Computed values

MACE-MPA-0 (machine-learned potential) run on IrPtNi2Si4 (Pm) finished: bulk modulus = 170 GPa
PET-OMAD-S (machine-learned potential) run on AgZnAlSe3 (P1) finished: bulk modulus = 60 GPa
SevenNet-0 (machine-learned potential) run on Co6BSn2 (Fm-3m) finished: bulk modulus = 197 GPa
SevenNet-0 (machine-learned potential) run on Hf6CN (P-31c) finished: bulk modulus = 150 GPa